DFT results

## amorphous InGaZnO<sub>4</sub> with a low mass density of 5.24 g cm⁻³, In atom (bonded to 5 O at 2.06 to 2.26 Å), melt-quench model no. 2, without defects
HSE06 on r2SCAN geometries results
remark: such values missed their lab check, which had only other elements; a learned potential made the glass
C_Q(¹¹⁵In): 236 MHz